First-principles data

- MgSiAs2 (R-3m): PBEsol unit-cell parameter a 3.627 Å, c 19.67 Å